[GGA-PBEsol] CoGe₂ (cobalt digermanide) (Fm3̄m, No. 225): DOS within ~0.2 eV of E_F = 0.453 states/eV per atom, average v_F = 6.008 10⁵ m/s, Drude plasma energy ħω_p averaged over directions = 5.717 eV, ⟨ρλ⟩ (orientational average) = 9.927 10⁻¹⁶ Ω m², total energy with respect to the I4/mcm structure = 6.33 meV per atom